Calculated properties

Compound  Symmetry  System  Theory  Remark  Result
bare monoclinic ZrO2(-111)  -  surface Zr atom (bonded to 6 O, and to C and F of the adsorbate; 1.3 Å below the adsorbate-free surface's top heavy atom) beside intact adsorbed hexafluorobutadiene, coverage 0.75 per nm²  r2SCAN on r2SCAN+rVV10 geometries  at best metastable, as a reacted form is lower  Bader charge of Zr (ground state) 2.60 e; Bader charge of Zr (with the core hole, counting its charge) 2.60 e
ordered Hf0.5Zr0.5O2  #7  Ag_Hf, -1 charge state, polar o-phase, Hf and Zr ordered on alternate (001) planes  r2SCAN  -  Bader charge of Zr (one atom 3.3 Å from the defect's centre) 2.66 e; Bader charge of Zr (one atom 3.4 Å from the defect's centre) 2.67 e; Bader charge of Zr (one atom 3.5 Å from the defect's centre) 2.67 e; Bader charge of O (one atom 3.6 Å from the defect's centre) -1.32 e; Bader charge of Hf (one atom 3.6 Å from the defect's centre) 2.65 e; Bader charge of Zr (mean over 2 atoms 3.6 Å from the defect's centre) 2.66 e